Calculated properties

formula  case  functional  remark  result
reaction Ru(CH3C(CH)CHC(CH2)CH3)(EtCp)* → Ru(EtCp)* + CH3C(CH)CHC(CH2)CH3* on Ru(10-15)  -  rev-vdW-DF2  this method puts whole depositions too far uphill  energy of reaction with all species adsorbed separately -0.65 eV
H-covered Si(110) surface, apart from the reacting sites  reaction SiHCl(g) → SiHCl* (addition to dangling bonds; the Si atom bridges the two sites) at two bonded surface atoms (bare Si and bare Si), A = 1.25 nm² per surface cell  HSE06-D3(BJ)//r²SCAN+rVV10 with a ωB97M-V cluster correction  not checked against measurements  energy of reaction, from isolated reactants to product -2.68 eV
reaction cyclo[CH(Si)CHCHCHCH]* → (Cp)* + Si* on Si-terminated Mo3Si(110)  -  RPBE//rev-vdW-DF2  not checked against measurements  energy of reaction with all species adsorbed separately -0.07 eV
reaction Mo(PhEt)* → Mo* + PhEt* on Mo(110)  PhEt: ethylbenzene  optB88-vdW//rev-vdW-DF2  this method puts whole depositions too far uphill  energy of reaction with all species adsorbed separately -0.04 eV
the reaction Ta(N(CH3)2)3* → Ta(N(CH3)2)2* + N(CH3)2* on N-terminated ε-TaN(10-11)  -  rev-vdW-DF2  this method puts whole depositions too far uphill  energy of reaction with all species adsorbed separately -0.48 eV
a-HfO2 (6.7 OH/nm²)  reaction SiH3Me → SiH2Me* + H* (SiH3Me = methylsilane), A = 1.19 nm² per cell  optB88-vdW//r²SCAN+rVV10  not checked against measurements; one patch of a glass that a learned potential made; the product is barely a minimum  energy of the adsorbed products relative to the separated reactants 0.32 eV
the reaction Al(CH3)BrCl* → Al(CH3)Br* + Cl* on Al/Sc-terminated Al3Sc(111)  -  optB88-vdW//rev-vdW-DF2  this method puts whole depositions too far uphill  energy of reaction with all species adsorbed separately -0.10 eV
bare (111) face of copper  reaction [C4H9S]* + Hf(OtBu)4 → OtBu* + [C4H9S]Hf(OtBu)3* (Hf(OtBu)4 = tetrakis(tert-butoxo)hafnium) at a full inhibitor layer of butanethiol (bound by BuSH → C4H9S* + ½ H2; 6.1 per nm²), A = 1.48 nm² per cell  r²SCAN+rVV10  not checked against measurements; a product has no bond to the surface, and might desorb; a surface atom is drawn up, over an unknown barrier  energy of the adsorbed products relative to the separated reactants 2.54 eV; ΔE, separated reactants → separated products 4.81 eV
the reaction RhO(acac)* → Rh(acac)* + O* on Rh(211)  acac: acetylacetonate  RPBE//rev-vdW-DF2  this method puts whole depositions too far uphill  energy of reaction with all species adsorbed separately -0.20 eV
methylated amorphous SiO2 with 2.8 × 10¹⁴ Si-CH3/cm² and 1.4 × 10¹⁴ OH/cm² (SiOCH model)  reaction [C4H9O3P]H* + Ru(EtCp)(dmpd) → [C4H9O3P]Ru(EtCp)* + Hdmpd (Ru(EtCp)(dmpd) = (2,4-dimethylpentadienyl)(ethylcyclopentadienyl)ruthenium) at a full inhibitor layer of butylphosphonic acid (bound by BuPO3H2 + OH* → PC4H10O3* + H2O; 0.7 per nm²), A = 1.45 nm² per cell  optB88-vdW//r²SCAN+rVV10  not checked against measurements; one patch of a glass that a learned potential made; the slab may have a lower form  energy of the adsorbed products relative to the separated reactants -0.56 eV; ΔE, separated reactants → separated products 0.56 eV
the reaction IrO(cod)* → IrO* + cod* on Ir(111)  cod: 1,5-cyclooctadiene  optB88-vdW//rev-vdW-DF2  this method puts whole depositions too far uphill  energy of reaction with all species adsorbed separately 0.20 eV
bare (110) face of tungsten  reaction AlMe2(OiPr) → AlMe(OiPr)* + Me* (AlMe2(OiPr) = isopropoxodimethylaluminium), A = 1.13 nm² per cell  RPBE//r²SCAN+rVV10  not checked against measurements  reaction energy from the separated reactants to the adsorbed products, with the surface annealed -1.36 eV
cleavage of CH2CHC* into CH2* and CHC* on PtSi(011) terminated by Si (axis convention b < a < c)  -  optB88-vdW//rev-vdW-DF2  not checked against measurements  energy of reaction with all species adsorbed separately 0.65 eV
the reaction SiH2N(C(CH3)(NCH(CH3)2))(CH(CH3)2)* → iPr-amd* + SiH2* on Ni-terminated δ-Ni2Si(100) (axes b < a < c)  iPr-amd: N,N'-diisopropylacetamidinate  r²SCAN+rVV10//rev-vdW-DF2  not checked against measurements  energy of reaction with all species adsorbed separately 0.20 eV
the reaction Ir(Cp)* → Ir* + (Cp)* on Al/Ir-terminated IrAl(110)  -  r²SCAN+rVV10//rev-vdW-DF2  this method puts whole depositions too far uphill  energy of reaction with all species adsorbed separately 1.15 eV
hydroxylated wurtzite ZnO(0001), with 5.6 bridging OH per nm²  reaction O-H* + SiMe3(NMe2) → O-SiMe3* + HNMe2 (SiMe3(NMe2) = (dimethylamino)trimethylsilane), 1.08 nm² cell  optB88-vdW//r²SCAN+rVV10  not checked against measurements; the polar slab has an unscreened field  energy of the adsorbed products relative to the separated reactants -1.56 eV; ΔE, separated reactants → separated products -0.93 eV; overall reaction energy, separated reactants to separated products (annealed surface) -1.01 eV; by-product desorption energy 0.63 eV